DFT results

Formula  Space group  Case  Theory  Remark  Result
monoclinic Ga2O3  -  Fe interstitial, chemical potentials referenced to the elemental phases  r²SCAN with HSE06 band edges  a lower state may be missing; an unsure finite-size correction; not checked against measurements  formation energy with Fermi level in mid gap 1.11 eV; most stable charge with Fermi level in mid gap 3 e
zinc-blende GaAs  F-43m  P on Ga's site, net spin 1 μB at charge +1 and 0 μB at charge 0, in a metastable form at charge 0  r2SCAN meta-GGA  the same atoms are lower as another defect; this method missed its lab check  transition level above valence band (+1/0) 0.73 eV; transition level below conduction band (+1/0) 0.22 eV